Simulation summary

compound  case  method  remark  desorption rate constant at 200 °C, log10(k/s⁻¹)  desorption rate constant at 300 °C, log10(k/s⁻¹)  desorption rate constant at 400 °C, log10(k/s⁻¹)
Ir(MeCp)(cod) adsorbed on Ir(111)  cod: 1,5-cyclooctadiene  detailed balance with unit sticking on optB88-vdW//rev-vdW-DF2  the same calculation in rev-vdW-DF2 missed its lab check on binding energies  3.3  5.9  7.6
SiH<sub>3</sub>N(CH<sub>3</sub>)<sub>2</sub>/Mo(321)  -  detailed balance with unit sticking on RPBE//rev-vdW-DF2  the same calculation in rev-vdW-DF2 missed its lab check on binding energies; some starts fell apart, so it may be short-lived  0.6  3.8  6.0
RuO<sub>4</sub>/Ru(0001)  -  detailed balance with unit sticking on RPBE//rev-vdW-DF2  the same calculation in rev-vdW-DF2 missed its lab check on binding energies; some starts fell apart, so it may be short-lived  -13.8  -8.6  -5.0
Co(Me-amd)2 adsorbed on Al/Co-terminated CoAl(110)  Me-amd: N,N'-dimethylacetamidinate  detailed balance with unit sticking on optB88-vdW//rev-vdW-DF2  the same calculation in rev-vdW-DF2 missed its lab check on binding energies  -13.0  -6.4  -1.9
BCl<sub>3</sub>/Rh(111)  -  detailed balance with unit sticking on r²SCAN+rVV10//rev-vdW-DF2  the same calculation in rev-vdW-DF2 missed its lab check on binding energies; the slab's lower magnetic state isn't used  -1.9  1.2  3.4
SiI<sub>3</sub>OH adsorbed on the (110) facet of tetragonal-phase MoSi<sub>2</sub> terminated by molybdenum and silicon  -  detailed balance with unit sticking on rev-vdW-DF2  this method missed its lab check on binding energies  -13.4  -8.0  -4.2
AlF adsorbate on Al-terminated γ-TiAl (110)  -  detailed balance with unit sticking on r²SCAN+rVV10//rev-vdW-DF2  the same calculation in rev-vdW-DF2 missed its lab check on binding energies; the slab's lower magnetic state isn't used  -11.6  -6.9  -3.7
adsorbed Al(CH<sub>3</sub>)BrCl on Al-terminated Al<sub>3</sub>Ta(110)  -  detailed balance with unit sticking on r²SCAN+rVV10//rev-vdW-DF2  the same calculation in rev-vdW-DF2 missed its lab check on binding energies  -5.1  -1.2  1.5